DFT results

formula  space group  case  experiment  functional  result
ZrNb2C3  P4/nmm  spin-orbit: if heavy  -  isotropic Eliashberg theory in r2SCAN  isotropic Eliashberg T_c 15.1 K
Ca5Y2Te7  I4/mmm  spin-orbit: if heavy  -  Eliashberg theory (on r2SCAN's linear response, with PBEsol's spin-orbit correction)  isotropic Eliashberg T_c 2.6 K; T_c (anisotropic Eliashberg, r2SCAN, any SOC correction included) 5.6 K; electron-phonon coupling constant 0.78; logarithmic average phonon frequency ω_log in r2SCAN, including any spin-orbit correction 6.8 meV; electronic heat capacity coefficient calculated with r2SCAN, after any correction for spin-orbit interaction 11.17 mJ/(mol K²); defect-free London length λ_L calculated with r2SCAN, including the spin-orbit correction if any 107 nm
SrCa3Al3Si5  P3m1  -  -  isotropic Eliashberg theory in r2SCAN  isotropic Eliashberg T_c 2.3 K
PdH  R3m  spin-orbit: if heavy  PdH (Fm-3m): superconducting temperature 9 K (approximate, H/Pd about 1)  isotropic Eliashberg theory in r2SCAN  isotropic Eliashberg T_c 1.8 K
Ti5O9  C2/m  spin-orbit: if heavy  -  isotropic Eliashberg theory in r2SCAN  isotropic Eliashberg T_c 4.0 K
Ti4SiN2  Cmcm  -  -  isotropic Eliashberg theory in r2SCAN  isotropic Eliashberg T_c 0.6 K
Y2Sc3Se5  R-3m  -  -  isotropic Eliashberg theory in r2SCAN  isotropic Eliashberg T_c 8.4 K
Ti2Nb2In  P4/nmm  -  -  isotropic Eliashberg theory in r2SCAN  isotropic Eliashberg T_c 7.2 K